First-principles data

Task: estimate the DFT-r2SCAN result for La2Zn2Al (space group C2/m).
Answer: partial DOS of La 5d states at EF per eV and La atom 0.90, partial DOS of La 4f states at EF per eV and La atom 0.093, partial DOS of Zn 3d states at EF per eV and Zn atom 0.011 and partial DOS of Al 3p states at EF per eV and Al atom 0.33

Task: estimate the DFT-r2SCAN result for CaIrN (space group P4₂/mmc).
Answer: partial DOS of Ca 3d states at EF per eV and Ca atom 0.11, partial DOS of Ir 5d states at EF per eV and Ir atom 0.49 and partial DOS of N 2p states at EF per eV and N atom 0.20

Q: What does DFT-r2SCAN give for MgNiZn₃ (space group P1)?
A: The partial DOS of Ni 3d states at EF per eV and Ni atom is 0.42 and the partial DOS of Zn 3d states at EF per eV and Zn atom is 0.006.

Q: What does DFT-r2SCAN give for Mg₂RhIn₃ (space group P6₃/mmc)?
A: The partial DOS of Rh 4d states at EF per eV and Rh atom is 0.49, the partial DOS of In 5s states at EF per eV and In atom is 0.066 and the partial DOS of In 5p states at EF per eV and In atom is 0.40.

Task: estimate the DFT-r2SCAN result for Ti₂NiSi₂ (space group C2/m).
Answer: partial DOS of Ti 3d states at EF per eV and Ti atom 1.21, partial DOS of Ni 3d states at EF per eV and Ni atom 0.45 and partial DOS of Si 3p states at EF per eV and Si atom 0.13

Q: What does r²SCAN+rVV10 give for CrTeSe (space group C2/m)?
A: The partial DOS of Cr 3d states at EF per eV and Cr atom is 0.43, the partial DOS of Te 5s states at EF per eV and Te atom is 0.014, the partial DOS of Te 5p states at EF per eV and Te atom is 0.51 and the partial DOS of Se 4p states at EF per eV and Se atom is 0.46.

Task: estimate the DFT-r2SCAN result for Fe₂Bi₃ (space group R3̄c).
Answer: partial DOS of Fe 3d states at EF per eV and Fe atom 0.81, partial DOS of Bi 6s states at EF per eV and Bi atom 0.021 and partial DOS of Bi 6p states at EF per eV and Bi atom 0.29

Task: estimate the DFT-r2SCAN result for Sc₅NiPd₂ (space group Pbam).
Answer: partial DOS of Sc 3d states at EF per eV and Sc atom 0.87, partial DOS of Ni 3d states at EF per eV and Ni atom 0.32 and partial DOS of Pd 4d states at EF per eV and Pd atom 0.16

Q: What does DFT-r2SCAN give for RhSn₄ (space group I4₁/acd)?
A: The partial DOS of Rh 4d states at EF per eV and Rh atom is 0.25, the partial DOS of Sn 5s states at EF per eV and Sn atom is 0.072 and the partial DOS of Sn 5p states at EF per eV and Sn atom is 0.29.

Q: What does DFT-r2SCAN give for La₂Au₅Si₃ (space group Ibam)?
A: The partial DOS of La 5d states at EF per eV and La atom is 0.73, the partial DOS of La 4f states at EF per eV and La atom is 0.097, the partial DOS of Au 5d states at EF per eV and Au atom is 0.11 and the partial DOS of Si 3p states at EF per eV and Si atom is 0.41.

Task: estimate the r²SCAN+rVV10 result for LaHgTc₂O₈ (space group P3̄m1).
Answer: partial DOS of La 5d states at EF per eV and La atom 0.35, partial DOS of La 4f states at EF per eV and La atom 0.080, partial DOS of Hg 5d states at EF per eV and Hg atom 0.002, partial DOS of Tc 4d states at EF per eV and Tc atom 1.15 and partial DOS of O 2p states at EF per eV and O atom 0.25

Q: What does DFT-r2SCAN give for Pt₄Cd₃Al (space group P4/mmm)?
A: The partial DOS of Pt 5d states at EF per eV and Pt atom is 0.22, the partial DOS of Cd 4d states at EF per eV and Cd atom is 0.007 and the partial DOS of Al 3p states at EF per eV and Al atom is 0.23.

Q: What does r²SCAN+rVV10 give for SnSbSe₄ (space group P2/m)?
A: The partial DOS of Sn 5s states at EF per eV and Sn atom is 0.037, the partial DOS of Sn 5p states at EF per eV and Sn atom is 0.019, the partial DOS of Sb 5s states at EF per eV and Sb atom is 0.43, the partial DOS of Sb 5p states at EF per eV and Sb atom is 0.030 and the partial DOS of Se 4p states at EF per eV and Se atom is 0.40.

Q: What does DFT-r2SCAN give for Ca₂RhPt₃Ga₄ (space group P4̄m2)?
A: The partial DOS of Ca 3d states at EF per eV and Ca atom is 0.27, the partial DOS of Rh 4d states at EF per eV and Rh atom is 0.29, the partial DOS of Pt 5d states at EF per eV and Pt atom is 0.20, the partial DOS of Ga 4s states at EF per eV and Ga atom is 0.065 and the partial DOS of Ga 4p states at EF per eV and Ga atom is 0.39.

Q: What does DFT-r2SCAN give for La2O (space group P4/mmm)?
A: The partial DOS of La 5d states at EF per eV and La atom is 1.18, the partial DOS of La 4f states at EF per eV and La atom is 0.14 and the partial DOS of O 2p states at EF per eV and O atom is 0.10.

Q: What does DFT-r2SCAN give for Hf₃Ti₂Rh₃ (space group P6₃/mcm)?
A: The partial DOS of Hf 5d states at EF per eV and Hf atom is 0.84, the partial DOS of Ti 3d states at EF per eV and Ti atom is 1.22 and the partial DOS of Rh 4d states at EF per eV and Rh atom is 0.21.

Q: What does DFT-r2SCAN give for zeta-Cu₁₀Sn₃ (space group P6₃/m)?
A: The partial DOS of Cu 3d states at EF per eV and Cu atom is 0.069, the partial DOS of Sn 5s states at EF per eV and Sn atom is 0.056 and the partial DOS of Sn 5p states at EF per eV and Sn atom is 0.35.

Task: estimate the DFT-r2SCAN result for La₂Cu₄ZnAl₃ (space group P4̄m2).
Answer: partial DOS of La 5d states at EF per eV and La atom 1.46, partial DOS of La 4f states at EF per eV and La atom 0.095, partial DOS of Cu 3d states at EF per eV and Cu atom 0.13, partial DOS of Zn 3d states at EF per eV and Zn atom 0.012 and partial DOS of Al 3p states at EF per eV and Al atom 0.75

Q: What does r²SCAN+U give for Cu6TaO8 (space group F222)?
A: The partial DOS of Cu 3d states at EF per eV and Cu atom is 0.086, the partial DOS of Ta 5d states at EF per eV and Ta atom is 0.013 and the partial DOS of O 2p states at EF per eV and O atom is 0.024.

Task: estimate the DFT-r2SCAN result for La₃Ir₂Pd₂Si₄ (space group Immm).
Answer: partial DOS of La 5d states at EF per eV and La atom 0.94, partial DOS of La 4f states at EF per eV and La atom 0.099, partial DOS of Ir 5d states at EF per eV and Ir atom 0.27, partial DOS of Pd 4d states at EF per eV and Pd atom 0.21 and partial DOS of Si 3p states at EF per eV and Si atom 0.47

Q: What does DFT-r2SCAN give for Ti₂Ni₂Al (space group P4₂/mnm)?
A: The partial DOS of Ti 3d states at EF per eV and Ti atom is 0.82, the partial DOS of Ni 3d states at EF per eV and Ni atom is 0.31 and the partial DOS of Al 3p states at EF per eV and Al atom is 0.34.

Task: estimate the DFT-r2SCAN result for La₂AuIn₈ (space group P4/mmm).
Answer: partial DOS of La 5d states at EF per eV and La atom 0.52, partial DOS of La 4f states at EF per eV and La atom 0.16, partial DOS of Au 5d states at EF per eV and Au atom 0.10, partial DOS of In 5s states at EF per eV and In atom 0.095 and partial DOS of In 5p states at EF per eV and In atom 0.29

Q: What does DFT-r2SCAN give for RuIrO₄ (space group I4₁md)?
A: The partial DOS of Ru 4d states at EF per eV and Ru atom is 0.35, the partial DOS of Ir 5d states at EF per eV and Ir atom is 0.43 and the partial DOS of O 2p states at EF per eV and O atom is 0.14.

Task: estimate the DFT-r2SCAN result for MnPd5Zn2 (space group I4/mmm).
Answer: partial DOS of Mn 3d states at EF per eV and Mn atom 0.096, partial DOS of Pd 4d states at EF per eV and Pd atom 0.13 and partial DOS of Zn 3d states at EF per eV and Zn atom 0.005

Task: estimate the DFT-r2SCAN result for Hf5ZrZn6 (space group Immm).
Answer: partial DOS of Hf 5d states at EF per eV and Hf atom 0.35, partial DOS of Zr 4d states at EF per eV and Zr atom 0.38 and partial DOS of Zn 3d states at EF per eV and Zn atom 0.006

Task: estimate the DFT-r2SCAN result for Ni₈AlB₂ (space group C2/m).
Answer: partial DOS of Ni 3d states at EF per eV and Ni atom 0.66, partial DOS of Al 3p states at EF per eV and Al atom 0.20 and partial DOS of B 2p states at EF per eV and B atom 0.18

Task: estimate the DFT-r2SCAN result for Tm₂NiSn₆ (space group Cmmm).
Answer: partial DOS of Tm 5d states at EF per eV and Tm atom 0.44, partial DOS of Ni 3d states at EF per eV and Ni atom 0.24, partial DOS of Sn 5s states at EF per eV and Sn atom 0.033 and partial DOS of Sn 5p states at EF per eV and Sn atom 0.23

Q: What does DFT-r2SCAN give for CaRu2Ge2 (space group I4/mmm)?
A: The partial DOS of Ca 3d states at EF per eV and Ca atom is 0.21, the partial DOS of Ru 4d states at EF per eV and Ru atom is 0.58, the partial DOS of Ge 4s states at EF per eV and Ge atom is 0.036 and the partial DOS of Ge 4p states at EF per eV and Ge atom is 0.17.

Q: What does DFT-r2SCAN give for Ba3Au4Ge2 (space group C2/m)?
A: The partial DOS of Ba 5d states at EF per eV and Ba atom is 0.39, the partial DOS of Au 5d states at EF per eV and Au atom is 0.12, the partial DOS of Ge 4s states at EF per eV and Ge atom is 0.036 and the partial DOS of Ge 4p states at EF per eV and Ge atom is 1.22.

Task: estimate the DFT-r2SCAN result for Zr₄InSiC₂ (space group P6̄m2).
Answer: partial DOS of Zr 4d states at EF per eV and Zr atom 0.52, partial DOS of In 5s states at EF per eV and In atom 0.025, partial DOS of In 5p states at EF per eV and In atom 0.17, partial DOS of Si 3p states at EF per eV and Si atom 0.28 and partial DOS of C 2p states at EF per eV and C atom 0.050

Q: What does DFT-r2SCAN give for Ca₂PdAuAl₄ (space group Amm2)?
A: The partial DOS of Ca 3d states at EF per eV and Ca atom is 0.34, the partial DOS of Pd 4d states at EF per eV and Pd atom is 0.12, the partial DOS of Au 5d states at EF per eV and Au atom is 0.065 and the partial DOS of Al 3p states at EF per eV and Al atom is 0.38.

Q: What does DFT-r2SCAN give for Zr2ZnSb3 (space group P-4m2)?
A: The partial DOS of Zr 4d states at EF per eV and Zr atom is 0.89, the partial DOS of Zn 3d states at EF per eV and Zn atom is 0.013, the partial DOS of Sb 5s states at EF per eV and Sb atom is 0.007 and the partial DOS of Sb 5p states at EF per eV and Sb atom is 0.20.